Ge$_2$N$_2$O [Cmc2$_1$], uniaxial strain ∥ [001]: -1% / DFT-r2SCAN / d$_{max}$ from N to its first coordination shell: 1.832 Å / average transverse strain: 0.112 %
NbTa$_3$CN$_3$ [Cm], pressurized to 3 GPa / DFT-r2SCAN / d$_{max}$ from N to its first coordination shell: 2.105 Å / relative volume change: -1.213 %
GaAlNSb [Pc], uniaxial strain ∥ [001]: +1.5% / DFT-PBE / d$_{max}$ from N to its first coordination shell: 2.185 Å / average transverse strain: -0.253 %
ordered Sc$_{0.8}$In$_{0.2}$N [Immm], uniaxial strain ∥ [001]: +1.2% / DFT-r2SCAN / d$_{max}$ from N to its first coordination shell: 2.344 Å / average transverse strain: -0.243 %
AlScYN$_3$ [Imm2], pressurized to 12 GPa / DFT-PBEsol / d$_{max}$ from N to its first coordination shell: 2.321 Å / relative volume change: -5.292 %
ordered Ge$_{0.5}$Si$_{2.5}$N$_4$ [Pm], (001)-plane biaxial strain: -0.75% / DFT-PBE / d$_{max}$ from N to its first coordination shell: 1.843 Å / out-of-plane strain normal to (001): 0.539 %
HfZrMo2N4 [Pmm2], +2% biaxial strain in the (001) plane / DFT-r2SCAN / d$_{max}$ from N to its first coordination shell: 2.280 Å / out-of-plane strain normal to (001): -1.263 %
Al$_5$NP$_4$ [Imm2], uniaxial strain ∥ [010]: +0.8% / DFT-PBE / d$_{max}$ from N to its first coordination shell: 2.116 Å / average transverse strain: -0.230 %
Ga$_2$AlN$_3$ [Cmc2$_1$], uniaxial strain ∥ [010]: +3.6% / DFT-PBEsol / d$_{max}$ from N to its first coordination shell: 1.973 Å / average transverse strain: -0.840 %
ScY$_2$AsN$_4$ [Pmm2], pressurized to 4 GPa / DFT-PBE / d$_{max}$ from N to its first coordination shell: 2.362 Å / relative volume change: -2.886 %
Nb$_5$HfN$_6$ [C2/m], uniaxial strain ∥ [100]: -3.6% / DFT-r2SCAN / d$_{max}$ from N to its first coordination shell: 2.327 Å
VNb$_3$Ti$_2$N$_6$ [Cm], (001)-plane biaxial strain: -2% / DFT-PBE / d$_{max}$ from N to its first coordination shell: 2.314 Å / out-of-plane strain normal to (001): 1.574 %